First-principles data

crystal & space group & method & remark & result \\
\hline
SiSrZn & P6$_{3}$/mmc & r2SCAN with spin–orbit coupling & The undoped crystal's own electrons and holes change the coefficient by 10 μV/K or more up to 10²⁰ per cm³ at 300 K, up to 10²⁰ at 600 K and up to 10²¹ at 900 K, and the second set's often at heavier doping and lower temperature too. Those values, of which some even have their sign reversed, hang on the overlap, and on giving electrons and holes the same relaxation time. r2SCAN can close a real gap. HSE06 gives these bands no gap & intrinsic carrier concentration at 300 K 4.6e+20 per cm³; intrinsic carrier concentration at 600 K 5e+20 per cm³; intrinsic carrier concentration at 900 K 5.8e+20 per cm³ \\
CdZn2Se3 & Cc & r2SCAN with spin–orbit coupling & - & intrinsic carrier concentration at 900 K 3.1e+15 per cm³ \\
BaZnBi2 & I4/mmm & r2SCAN with spin–orbit coupling & The undoped crystal's own electrons and holes change the coefficient by 10 μV/K or more up to 10²⁰ per cm³ at 300 K, up to 10²¹ at 600 K and up to 10²¹ at 900 K, and the second set's often at heavier doping and lower temperature too. Those values, of which some even have their sign reversed, hang on the overlap, and on giving electrons and holes the same relaxation time. r2SCAN can close a real gap. HSE06 gives these bands no gap & intrinsic carrier concentration at 300 K 1.8e+20 per cm³; intrinsic carrier concentration at 600 K 2.8e+20 per cm³; intrinsic carrier concentration at 900 K 4.1e+20 per cm³ \\
Tl4O3 & P21/m & r2SCAN with spin–orbit coupling & The undoped crystal's own electrons and holes change the coefficient by 10 μV/K or more up to 10¹⁹ per cm³ at 900 K, and the second set's often at heavier doping and lower temperature too. Those values hang on the gap, and on giving electrons and holes the same relaxation time. r2SCAN usually makes a gap too narrow. HSE06 gives these bands a gap of 1.19 eV & intrinsic carrier concentration at 600 K 1e+16 per cm³; intrinsic carrier concentration at 900 K 4.1e+17 per cm³ \\
α-germanium(II) sulfide & - & r2SCAN with spin–orbit coupling & - & intrinsic carrier concentration at 600 K 2.9e+14 per cm³; intrinsic carrier concentration at 900 K 4.6e+16 per cm³ \\
ordered Hg$_{0.5}$Cd$_{0.5}$Te & I$\bar{4}$2d & r2SCAN with spin–orbit coupling & The undoped crystal's own electrons and holes change the coefficient by 10 μV/K or more up to 10¹⁸ per cm³ at 300 K, up to 10¹⁹ at 600 K and up to 10¹⁹ at 900 K, and the second set's often at heavier doping and lower temperature too. Those values, of which some even have their sign reversed, hang on the gap, and on giving electrons and holes the same relaxation time. r2SCAN usually makes a gap too narrow. HSE06 gives these bands a gap of 0.48 eV & intrinsic carrier concentration at 300 K 9.1e+16 per cm³; intrinsic carrier concentration at 600 K 9.6e+17 per cm³; intrinsic carrier concentration at 900 K 3.2e+18 per cm³ \\
AlAuTe$_{2}$ & Pccm & r2SCAN with spin–orbit coupling & - & intrinsic carrier concentration at 600 K 7.2e+14 per cm³; intrinsic carrier concentration at 900 K 4.8e+16 per cm³ \\
AgInSnS4 & Imma & r2SCAN with spin–orbit coupling & The undoped crystal's own electrons and holes change the coefficient by 10 μV/K or more up to 10¹⁹ per cm³ at 900 K, and the second set's often at heavier doping and lower temperature too. Those values hang on the gap, and on giving electrons and holes the same relaxation time. r2SCAN usually makes a gap too narrow. HSE06 gives these bands a gap of 1.45 eV & intrinsic carrier concentration at 600 K 9.1e+15 per cm³; intrinsic carrier concentration at 900 K 4e+17 per cm³ \\
As2Te2S & P-1 & HSE06 with spin–orbit coupling & - & intrinsic carrier concentration at 600 K 6.1e+16 per cm³; intrinsic carrier concentration at 900 K 1.4e+18 per cm³ \\
Ca3GeN3 & R-3 & HSE06 with spin–orbit coupling & - & intrinsic carrier concentration at 900 K 8e+16 per cm³ \\
GePtSe & Pca2$_{1}$ & r2SCAN with spin–orbit coupling & The undoped crystal's own electrons and holes change the coefficient by 10 μV/K or more up to 10¹⁸ per cm³ at 600 K and up to 10¹⁹ at 900 K, and the second set's often at heavier doping and lower temperature too. Those values, of which some even have their sign reversed, hang on the gap, and on giving electrons and holes the same relaxation time. r2SCAN usually makes a gap too narrow. HSE06 gives these bands a gap of 0.86 eV & intrinsic carrier concentration at 300 K 7.6e+13 per cm³; intrinsic carrier concentration at 600 K 1.2e+17 per cm³; intrinsic carrier concentration at 900 K 2.2e+18 per cm³ \\
Sb2Te2S & R-3m & r2SCAN with spin–orbit coupling & The undoped crystal's own electrons and holes change the coefficient by 10 μV/K or more up to 10¹⁸ per cm³ at 300 K, up to 10¹⁹ at 600 K and up to 10¹⁹ at 900 K, and the second set's often at heavier doping and lower temperature too. Those values hang on the gap, and on giving electrons and holes the same relaxation time. r2SCAN usually makes a gap too narrow. HSE06 gives these bands a gap of 0.15 eV & intrinsic carrier concentration at 300 K 1.4e+17 per cm³; intrinsic carrier concentration at 600 K 1.4e+18 per cm³; intrinsic carrier concentration at 900 K 6.6e+18 per cm³ \\
BiCa$_{4}$SSb & I4mm & HSE06 with spin–orbit coupling & - & intrinsic carrier concentration at 600 K 8.4e+14 per cm³; intrinsic carrier concentration at 900 K 5.5e+16 per cm³ \\
indium(II) oxide & I4/mmm & r2SCAN with spin–orbit coupling & - & intrinsic carrier concentration at 600 K 7.9e+14 per cm³; intrinsic carrier concentration at 900 K 4.9e+16 per cm³ \\
DyAgTe2 & P-421m & HSE06 & - & intrinsic carrier concentration at 900 K 8.6e+15 per cm³ \\
ordered Ba$_{2}$AuAs$_{0.5}$P$_{0.5}$ & P2/m & HSE06 with spin–orbit coupling & - & intrinsic carrier concentration at 600 K 2.2e+16 per cm³; intrinsic carrier concentration at 900 K 1e+18 per cm³ \\
FSbSrZn & P4/nmm & r2SCAN with spin–orbit coupling & The undoped crystal's own electrons and holes change the coefficient by 10 μV/K or more up to 10¹⁹ per cm³ at 300 K, up to 10²⁰ at 600 K and up to 10²⁰ at 900 K, and the second set's often at heavier doping and lower temperature too. Those values, of which some even have their sign reversed, hang on the gap, and on giving electrons and holes the same relaxation time. r2SCAN usually makes a gap too narrow. HSE06 gives these bands a gap of 0.35 eV & intrinsic carrier concentration at 300 K 1.2e+19 per cm³; intrinsic carrier concentration at 600 K 3e+19 per cm³; intrinsic carrier concentration at 900 K 5.3e+19 per cm³ \\
Cu$_{2}$HfTe$_{3}$ & C2/m & HSE06 with spin–orbit coupling & - & intrinsic carrier concentration at 300 K 5.4e+15 per cm³; intrinsic carrier concentration at 600 K 7.8e+17 per cm³; intrinsic carrier concentration at 900 K 5.5e+18 per cm³ \\
digallium pentatelluride & Cc & r2SCAN with spin–orbit coupling & The undoped crystal's own electrons and holes change the coefficient by 10 μV/K or more up to 10¹⁹ per cm³ at 900 K, and the second set's often at heavier doping and lower temperature too. Those values hang on the gap, and on giving electrons and holes the same relaxation time. r2SCAN usually makes a gap too narrow. HSE06 gives these bands a gap of 1.11 eV & intrinsic carrier concentration at 600 K 3.1e+16 per cm³; intrinsic carrier concentration at 900 K 1.1e+18 per cm³ \\
double perovskite Ba2ZnUO6 & - & r2SCAN with spin–orbit coupling & - & intrinsic carrier concentration at 900 K 1e+17 per cm³ \\
ordered Cd$_{0.2}$Zn$_{0.8}$Te$_{0.8}$S$_{0.2}$ & Imm2 & HSE06 with spin–orbit coupling & - & intrinsic carrier concentration at 900 K 2.1e+14 per cm³ \\
B$_{2}$C$_{2}$Y & P4/mbm & r2SCAN with spin–orbit coupling & The undoped crystal's own electrons and holes change the coefficient by 10 μV/K or more up to 10²¹ per cm³ at 300 K, up to 10²¹ at 600 K and up to 10²¹ at 900 K, and the second set's often at heavier doping and lower temperature too. Those values, of which some even have their sign reversed, hang on the overlap, and on giving electrons and holes the same relaxation time. r2SCAN can close a real gap. HSE06 gives these bands no gap & intrinsic carrier concentration at 300 K 3.4e+21 per cm³; intrinsic carrier concentration at 600 K 3.4e+21 per cm³; intrinsic carrier concentration at 900 K 3.5e+21 per cm³ \\
ordered Ba$_{0.5}$Sr$_{0.5}$BiO$_{3}$ & P2$_{1}$ & r2SCAN with spin–orbit coupling & The undoped crystal's own electrons and holes change the coefficient by 10 μV/K or more up to 10¹⁸ per cm³ at 600 K and up to 10¹⁹ at 900 K, and the second set's often at heavier doping and lower temperature too. Those values, of which some even have their sign reversed, hang on the gap, and on giving electrons and holes the same relaxation time. r2SCAN usually makes a gap too narrow. HSE06 gives these bands a gap of 1.00 eV & intrinsic carrier concentration at 600 K 3.1e+17 per cm³; intrinsic carrier concentration at 900 K 4e+18 per cm³ \\
FeP$_{4}$Ru & P2/m & r2SCAN with spin–orbit coupling & The undoped crystal's own electrons and holes change the coefficient by 10 μV/K or more up to 10¹⁹ per cm³ at 600 K and up to 10²⁰ at 900 K, and the second set's often at heavier doping and lower temperature too. Those values hang on the gap, and on giving electrons and holes the same relaxation time. r2SCAN usually makes a gap too narrow. HSE06 gives these bands a gap of 1.11 eV & intrinsic carrier concentration at 300 K 5e+15 per cm³; intrinsic carrier concentration at 600 K 2.3e+18 per cm³; intrinsic carrier concentration at 900 K 2.5e+19 per cm³ \\
As$_{4}$Ca$_{3}$P$_{2}$Sr$_{3}$ & P$\bar{6}$2m & HSE06 with spin–orbit coupling & - & intrinsic carrier concentration at 300 K 3.4e+13 per cm³; intrinsic carrier concentration at 600 K 5.9e+16 per cm³; intrinsic carrier concentration at 900 K 1e+18 per cm³ \\
Si2Te & Cmcm & r2SCAN with spin–orbit coupling & The undoped crystal's own electrons and holes change the coefficient by 10 μV/K or more up to 10²⁰ per cm³ at 300 K, up to 10²⁰ at 600 K and up to 10²⁰ at 900 K, and the second set's often at heavier doping and lower temperature too. Those values, of which some even have their sign reversed, hang on the overlap, and on giving electrons and holes the same relaxation time. r2SCAN can close a real gap. HSE06 gives these bands a gap of 0.05 eV & intrinsic carrier concentration at 300 K 8.3e+19 per cm³; intrinsic carrier concentration at 600 K 1.2e+20 per cm³; intrinsic carrier concentration at 900 K 1.8e+20 per cm³ \\
C14H6AgN7O3 & Cm, no. 8 & r2SCAN with spin–orbit coupling & - & intrinsic carrier concentration at 900 K 6.1e+16 per cm³ \\
CuGa2AsS2 & I-4m2 & r2SCAN with spin–orbit coupling & The undoped crystal's own electrons and holes change the coefficient by 10 μV/K or more up to 10¹⁹ per cm³ at 600 K and up to 10¹⁹ at 900 K, and the second set's often at heavier doping and lower temperature too. Those values, of which some even have their sign reversed, hang on the gap, and on giving electrons and holes the same relaxation time. r2SCAN usually makes a gap too narrow. HSE06 gives these bands a gap of 1.14 eV & intrinsic carrier concentration at 300 K 3.1e+15 per cm³; intrinsic carrier concentration at 600 K 5.1e+17 per cm³; intrinsic carrier concentration at 900 K 3.9e+18 per cm³ \\
La3TiP5 & P63/mcm & r2SCAN with spin–orbit coupling & The undoped crystal's own electrons and holes change the coefficient by 10 μV/K or more up to 10²¹ per cm³ at 300 K, up to 10²¹ at 600 K and up to 10²¹ at 900 K, and the second set's often at heavier doping and lower temperature too. Those values hang on the overlap, and on giving electrons and holes the same relaxation time. r2SCAN can close a real gap. HSE06 gives these bands no gap & intrinsic carrier concentration at 300 K 1.8e+21 per cm³; intrinsic carrier concentration at 600 K 1.9e+21 per cm³; intrinsic carrier concentration at 900 K 2e+21 per cm³ \\
As$_{4}$Pd$_{4}$TiZr$_{2}$ & Pm & HSE06 with spin–orbit coupling & - & intrinsic carrier concentration at 300 K 3.3e+20 per cm³; intrinsic carrier concentration at 600 K 3.8e+20 per cm³; intrinsic carrier concentration at 900 K 4.5e+20 per cm³ \\
copper cadmium germanium selenide & Pc & r2SCAN with spin–orbit coupling & The undoped crystal's own electrons and holes change the coefficient by 10 μV/K or more up to 10¹⁸ per cm³ at 300 K, up to 10¹⁹ at 600 K and up to 10²⁰ at 900 K, and the second set's often at heavier doping and lower temperature too. Those values, of which some even have their sign reversed, hang on the gap, and on giving electrons and holes the same relaxation time. r2SCAN usually makes a gap too narrow. HSE06 gives these bands a gap of 0.85 eV & intrinsic carrier concentration at 300 K 8.5e+16 per cm³; intrinsic carrier concentration at 600 K 1.6e+18 per cm³; intrinsic carrier concentration at 900 K 6.7e+18 per cm³ \\
SrYAuSe3 & P21/m & HSE06 with spin–orbit coupling & - & intrinsic carrier concentration at 600 K 8.3e+15 per cm³; intrinsic carrier concentration at 900 K 3e+17 per cm³ \\